Computed values

Within DFT-LDA, the (1 1 0) surface plane of La$_4$CaTe$_5$ (I4/mmm) (12.7 Å thick) is found to have a work function of 3.32 eV.
The (1 0 0) surface plane of Al$_2$ZrSi (I4/mmm) (9.6 Å thick) was studied in DFT-LDA, where its work function equals 4.60 eV.
The (10$\bar{1}$0) surface plane of SnIn$_6$ (R$\bar{3}$) (8.1 Å thick) was studied in GGA-PBEsol (remark: doubtful), where its work function equals 3.95 eV.
Within vdW-DF3-opt2, a (10$\bar{1}$0)-oriented film of In$_3$Cu$_2$RhMg$_3$ (ca. 13 Å thick, in the ordered crystal's own setting) is found to have a work function of 4.25 eV.
Within HSE06 hybrid DFT, the (1 0 0) surface plane of GaCuPt$_4$ (C2/m) (11.0 Å thick) is found to have a work function of 5.64 eV.
Within HSE12, a (11-20) film of LaZrPd2Sb2 (about 9 Å thick (on the ordered crystal's own axes), with Gd for the outermost La) (remark: doubtful: this k-mesh is coarse for a metal) is found to have a work function of 4.08 eV.
The (100) surface of NbW2Mo4 (Fmmm) (4.7 Å film) was studied in HSE06 hybrid DFT, where its work function equals 3.87 eV.
The (1 0 0) surface plane of tetragonal molybdenum digermanide (4.9 Å thick) was studied in r2SCAN+SOC, where its work function equals 4.79 eV.